Calculated properties

PBEsol gives CsZnInBr5Cl (P1, #1) a volume of 35 Å^3/atom. AM05 predicts that BaSrMg2 (P4/mmm, #123) has an electronic density of states near the Fermi level (within about 0.4 eV) of 0.921 states/eV per atom and an alloy formation enthalpy from the Pmma parent compounds BaMg and SrMg of 5.456 meV/atom. WC gives EuMgZnAl (F-43m, #216) (P = 1.5 GPa) a net magnetic moment μ of 1.7 μB/atom. HSE06 predicts that KNbO3 (P4mm) (-4.5% uniaxial strain along [001], other dimensions held) (remark: doubtful: two programs disagree under PBEsol) has an average nearest-neighbour interatomic distance of 2.141 Å and a shortest O–neighbor distance in the first coordination shell of 1.976 Å.